First-principles data

1. NaYSe2 (C2/m): r2SCAN energy to give off solid Se 3.97 eV per atom, mass that the first step gives off as Se 29.3 %
2. mercury cadmium oxide (HgCd4O5) (Cm, #8): r2SCAN volume 13.8 Å³ per atom
3. Li2GeO3 (lithium metagermanate) (Cc, #9): r2SCAN magnetic moment 0.00 μB per atom
4. GdMg4Cu2Au2 (I4/mmm): r2SCAN shear modulus 29 GPa, Young's modulus 77 GPa
5. indium hafnium iodide (In2HfI6) (P2_1/c, #14): HSE06 calculated least direct gap 2.29 eV
6. BaAlO4B (P3, #143): r2SCAN bulk modulus 55 GPa
7. mercury cadmium sulfide (Hg4CdS5) (C2, #5): r2SCAN electronic permittivity by r2SCAN 6.58
8. actinium copper sulfide (AcCuS2) (Pnma, #62), gap: HSE06, wavelength: 589, thickness: 500: r2SCAN with independent particles and HSE06's gap electronic permittivity by independent particles 7.02
9. SrMo2O4 (P21/m): r2SCAN volume 12.5 Å³ per atom
10. AgBiS2 (silver bismuth disulfide) (Pnma, #62): r2SCAN+D4 magnetic moment 0.00 μB per atom
11. intermetallic ScMgIn (P3m1, #156): r2SCAN density 4.60 g/cm³, energy above competing phases 42 meV/atom, cohesive energy 3.06 eV/atom, states at Fermi level 0.51 per eV per atom
12. silver copper gold sulfide (Ag3Cu3Au2S4) (R-3m, #166): r2SCANh formation energy -0.18 eV per atom
13. sodium manganese fluoride (Na2MnF5) (P-1, #2): r2SCAN+U+rVV10 (remark: the magnetic order is undecided) magnetic moment 0.50 μB per atom
14. ThIr2B2 (P6222): r2SCAN density 14.00 g/cm³, energy above competing phases 40 meV/atom, cohesive energy 7.29 eV/atom, states at Fermi level 0.57 per eV per atom
15. cubic HfFeF6: PBEsol volume 16.5 Å³ per atom
16. copper zinc technetium oxide (Cu2ZnTcO6) (P1, #1): r2SCAN+rVV10 magnetic moment 0.10 μB per atom
17. yttrium aluminum telluride (YAlTe3) (I-4m2, #119): rev-vdW-DF2 formation energy -0.84 eV per atom
18. BiPbO2Cl (Cmmm, #65): r2SCAN+rVV10 density 8.32 g/cm³, cohesive energy 4.02 eV/atom; vs experiment: BiPbO2Cl (perite, Cmcm): density 8.24 g/cm³ (X-ray cell)
19. Ti8O11 (P1): r2SCAN+U formation energy -2.99 eV per atom
20. strontium osmium gallium boride (SrOs2Ga2B) (P4/mmm, #123): r2SCAN formation energy -0.38 eV per atom
21. LiCa2Cd (Fm-3m): r2SCAN magnetic moment 0.00 μB per atom
22. CuAl4P3S2 (I-4m2): r2SCAN+rVV10, under hydrostatic pressure bulk modulus under hydrostatic pressure 91 GPa
23. ThMn12-type Fe12Lu: r2SCAN density 8.33 g/cm³, energy above competing phases 42 meV/atom, cohesive energy 4.62 eV/atom, states at Fermi level 0.52 per eV per atom
24. Cr3V16O18F2 (P-1): r2SCAN+U magnetic moment 0.10 μB per atom